Calculations on the etch step (*N)3Si(NH2) + HCl(g) → (*N)2SiCl(NH2) + *NH (HCl breaking the Si-N back bond) on β-Si3N4(10-10) with 4.5 NH2 and 4.5 NH per nm² (1.32 nm² cell) with rev-vdW-DF2//r2SCAN+rVV10 (remark: r2SCAN+rVV10 missed its lab check on barriers; a higher saddle may lie on the way; the saddle covers only a later part of the step; the saddle covers only part of the step) yield an activation energy of the reverse reaction of 0.22 eV.
With RPBE, we obtain for an O vacancy near the interface of an amorphous Al2O3 layer on a MoS2 monolayer (6.2 Å into the amorphous Al2O3 from interface 1, total charge 0, reaction: the O vacancy + H2 → 2 H on its cations) (remark: one path at one site in one model; may include a change elsewhere in the stack; the H2 is bound to the site; more than one step, with one saddle converged; not checked against measurements) an activation energy of the reverse reaction of 2.63 eV.
With ωB97M-V//r2SCAN+rVV10, we obtain for the ligand transfer F* + SiCl4 → Cl* + SiFCl3, which hands Cl to a top Ga atom (originally bonded to 5 F; already with 1 Cl in place of as many F) on fivefold-coordinated site on GaF3(01-12) (cell area 2.01 nm²) (remark: r2SCAN+rVV10 missed its lab check on barriers; a higher saddle may lie on the way; other bonds change too; the saddle covers only a later part of the step; the saddle covers only part of the step) an energy barrier of the back reaction from the adsorbed products of 0.52 eV.
Calculations on the etch step (*Ge)Ge(OH)3 + H2O(g) + NH3(g) → *GeH + Ge(OH)4(g) + NH3(g) (H2O breaking the last Ge-Ge back bond, with NH3 as the proton's relay; once the site has reacted with 2 H2O) on hydrogen-terminated germanium (110) with one Ge-H bond per top-layer atom (in-plane cell area of 1.36 nm²) with HSE06-D3(BJ)//r2SCAN+rVV10 with a ωB97M-V cluster correction (remark: r2SCAN+rVV10 missed its lab check on barriers; may include the relief of strain in an etched pit) yield an energy barrier for the back reaction from the adsorbed product complex of 1.48 eV.